Simulation summary

NaTl4In3Br8 in R-3m was studied in r²SCAN+rVV10, where its effective hole mass parallel to the ab plane equals 0.36 m₀ and its hole mass parallel to the c-axis equals 0.35 m₀.
Within r²SCAN+rVV10, SrTeSe2 in P1 is found to have a m*h (3° off [011]) of 0.28 m₀, a m*h (5° off [01−1]) of 0.69 m₀ and a hole eff. mass (6° from bc-plane normal) of 1.4 m₀.
Within r²SCAN+rVV10, triclinic C20H28Cu3N4O16 in P-1 is found to have an effective mass of holes in the [111] direction of 1.4 m₀.
hexagonal YK3Si2O7 in P63/mmc was studied in r²SCAN, where its effective hole mass parallel to the ab plane equals 1.5 m₀.
Within r²SCAN, CaHAsO4 in P2/c is found to have a m*h (12° off [101]) of 1.2 m₀ and a m*h (5° off [10−1]) of 7.0 m₀.
Within r²SCAN, rhombohedral GaAcF6 in R-3m is found to have an effective hole mass parallel to the ab plane of 2.0 m₀ and a hole mass parallel to the c-axis of 12 m₀.
Within r²SCAN+rVV10, monoclinic Y2Te3 in C2/c is found to have a hole effective mass at 6 degrees from the crystallographic c direction of 0.31 m₀, a b-axis hole effective mass of 0.51 m₀ and a hole eff. mass (6° from bc-plane normal) of 0.60 m₀.
monoclinic AuSbTe in C2/c was studied in r²SCAN+rVV10, where its hole effective mass at 29 degrees from the crystallographic c direction equals 0.18 m₀, its b-axis hole effective mass equals 0.21 m₀ and its hole eff. mass (29° from bc-plane normal) equals 0.45 m₀.
Ca4PCl5 in C2/m was studied in r²SCAN+rVV10, where its b-axis hole effective mass equals 0.37 m₀, its hole effective mass at 3 degrees from the crystallographic c direction equals 5.6 m₀ and its hole eff. mass (3° from bc-plane normal) equals 29 m₀.
Within r²SCAN+rVV10, Cs3La2TbS6 in C2/m is found to have an effective mass of holes in the a direction of 1.2 m₀, a b-axis hole effective mass of 1.2 m₀ and a hole effective mass mh* normal to the (001) plane of 3.2 m₀.
orthorhombic Sn2CoO5 in Cmcm was studied in r²SCAN+U, where its hole mass parallel to the c-axis equals 2.5 m₀, its b-axis hole effective mass equals 7.6 m₀ and its effective mass of holes in the a direction equals 23 m₀.
orthorhombic MnCa2Sb2 in Cmc21 was studied in r²SCAN+rVV10, where its hole mass parallel to the c-axis equals 0.48 m₀, its b-axis hole effective mass equals 1.2 m₀ and its effective mass of holes in the a direction equals 2.0 m₀.